Calculations on a substitutional Hf impurity at the Nb site in NbRhNi4 (F-43m, no. 216) (sublattice concentration 1/4) with SevenNet-0 (machine-learned potential) yield a ΔE_sub of -1.3 eV.
Calculations on the (100) facet of Cs2AgCuBr6 (I4/mmm, no. 139) (14.8 Å thick) with DFT-PBEsol yield an ionisation energy of 6.0 eV.
With SCAN, we obtain for a neutral Mg interstitial in MgZr3 (Pmmn) (32-atom cell) a density of states N(E) averaged over approximately EF ± 0.4 eV of 0.981 states/eV per atom.
Calculations on SrAuZn2Ge (Fmm2) with DFT-r2SCAN yield a density of states N(E) averaged over approximately EF ± 0.4 eV of 0.300 states/eV per atom.